First-principles data

the reaction AlH2(Cp)* → AlH2* + (Cp)* on Al/Rh-terminated RhAl(110) | optB88-vdW//rev-vdW-DF2 (remark: this method puts whole depositions too far uphill) | reaction energy relative to isolated adsorbed species, without coadsorbate interactions: 0.06 eV
H-transfer step from adsorbed SiH2Cl to the Rh(211) surface, SiH2Cl* → SiHCl* + H* | RPBE//rev-vdW-DF2 (remark: not checked against measurements; a bond is so stretched that an adsorbate may be little more than its pieces) | reaction energy relative to isolated adsorbed species, without coadsorbate interactions: -0.32 eV
the reaction cyclo[C(CHCH3)CHCHCHCH]* → cyclo[C(CHCH2)CHCHCHCH]* + H* on Al/Co-terminated CoAl(110) | optB88-vdW//rev-vdW-DF2 (remark: not checked against measurements) | reaction energy relative to isolated adsorbed species, without coadsorbate interactions: -0.46 eV
adsorbate-free InN(11-20), reaction Ga (adatom) + In (top layer) → Ga (top layer) + In (adatom) (an adatom's exchange into the top layer), 1.40 nm² supercell | HSE06-D3(BJ)//r2SCAN+rVV10 (remark: not checked against measurements; its electronic state is in doubt) | E_rxn: -1.16 eV | ΔE to the best-site product found: -1.31 eV
fluorinated β-Ga2O3(010) with 11.6 F/nm², ligand transfer F* + SiCl4 → Cl* + SiFCl3, which hands Cl to a top Ga atom (originally bonded to 3 F and 2 O; already with 2 Cl in place of as many F), 1.37 nm² supercell | rev-vdW-DF2//r2SCAN+rVV10 (remark: not checked against measurements; other bonds change too; the surface is metastable, as it has a lower form) | energy change of reaction, separated reactants to products after desorption: -0.33 eV | final-state energy before desorption, relative to the separated reactants: -0.64 eV | desorption energy of the volatile product: 0.31 eV
the reaction CHCCHCO* → CCCHCO* + H* on Si-terminated CoSi2(111) | RPBE//rev-vdW-DF2 (remark: not checked against measurements) | reaction energy relative to isolated adsorbed species, without coadsorbate interactions: 0.71 eV
bare W(110), reaction MoCl5 → MoCl4* + Cl* at a full inhibitor layer of benzaldehyde (bound by benzaldehyde → C7H5O* + ½ H2; 2.0 per nm²), 1.48 nm² cell | r2SCAN+rVV10 (remark: not checked against measurements; other bonds change too; the inhibitors move aside, over an unknown barrier) | ΔE_r for forming the adsorbed products from the non-interacting reactants: -1.12 eV
decomposition of CH3CH2CH3* into CH3CH2CH2* and H* over Ni/Si-terminated NiSi(010) (lattice constants ordered b < a < c) | RPBE//rev-vdW-DF2 (remark: not checked against measurements) | reaction energy relative to isolated adsorbed species, without coadsorbate interactions: -0.21 eV
the reaction cyclo[CH(SiI)CHCHCHCH]* → cyclo[CH(Si)CHCHCHCH]* + I* on Si-terminated hexagonal MoSi2(10-11) | optB88-vdW//rev-vdW-DF2 (remark: not checked against measurements; the surface itself rearranges) | reaction energy relative to isolated adsorbed species, without coadsorbate interactions: -0.48 eV
a-Al2O3 (7.2 OH/nm²), reaction O-H* + Hf(MeCp)2Me(OMe) → O-Hf(MeCp)2(OMe)* + CH4 (Hf(MeCp)2Me(OMe) = methoxo(methyl)bis(methylcyclopentadienyl)hafnium), surface cell area 2.22 nm² | r2SCAN+rVV10 (remark: not checked against measurements; one patch of a glass that a learned potential made; the slab has a lower form) | ΔE_r for forming the adsorbed products from the non-interacting reactants: -2.69 eV | ΔE_r for non-interacting reactants going to non-interacting products: -2.42 eV | E_des of the gaseous product: 0.27 eV
N2(ads) → 2 N(ads) on Mo(110) covered with 7.1 NH nm⁻², supercell area of 1.12 nm² | r2SCAN+rVV10//rev-vdW-DF2 (remark: not checked against measurements; the layer has a lower arrangement that the search missed; the search may have missed a lower arrangement of the layer) | reaction energy relative to isolated adsorbed species, without coadsorbate interactions: -2.29 eV
the reaction Me-amd* → CH3CNCH3* + CH3N* on Al-terminated θ-CuAl2(001), Me-amd: N,N'-dimethylacetamidinate | optB88-vdW//rev-vdW-DF2 (remark: not checked against measurements) | reaction energy relative to isolated adsorbed species, without coadsorbate interactions: -0.68 eV
β-Si3N4(0001) with 6.0 OH and 6.0 NH per nm², reaction O-H* + Hf(NEtMe)4 → O-Hf(NEtMe)3* + HNEtMe (Hf(NEtMe)4 = tetrakis(ethylmethylamido)hafnium), 1.50 nm² cell | rev-vdW-DF2//r2SCAN+rVV10 (remark: not checked against measurements; the slab has a lower form) | ΔE_r for forming the adsorbed products from the non-interacting reactants: -1.53 eV | ΔE_r for non-interacting reactants going to non-interacting products: -1.50 eV | E_des of the gaseous product: 0.02 eV
decomposition of adsorbed Ta(NH3)Cl to adsorbed Ta(NH2)Cl and adsorbed H on the nitrogen-terminated (10-11) face of ε-TaN | RPBE//rev-vdW-DF2 (remark: this method puts whole depositions too far uphill) | reaction energy relative to isolated adsorbed species, without coadsorbate interactions: -1.38 eV
the reaction MoF2* → MoF* + F* on Mo/N-terminated β-Mo2N(001) | optB88-vdW//rev-vdW-DF2 (remark: this method puts whole depositions too far uphill) | reaction energy relative to isolated adsorbed species, without coadsorbate interactions: 0.31 eV
Al(C2H5)2* + TaI5* → Al(C2H5)2I* + TaI4* step on the (110) surface of Al3Ta with Al termination | optB88-vdW//rev-vdW-DF2 (remark: this method puts whole depositions too far uphill) | reaction energy relative to isolated adsorbed species, without coadsorbate interactions: -1.59 eV